Computed values

compound, case, theory, remark, quadrupole interaction constant C_Q of the ⁷¹Ga nucleus [MHz]
underdense amorphous InGaZnO4 of density 5.24 g/cm³, "Ga atom (bonded to 4 O; 3.78 Å from the defect) at interstitial H (charge -1; as H on metal; nearest metals In at 1.9 Å, In at 2.1 Å, Ga at 3.1 Å, Zn at 3.3 Å and Zn at 3.5 Å)", LAK on r²SCAN geometries, such values missed their lab check; a learned potential made the glass; usually not the lowest form at this charge, -14.1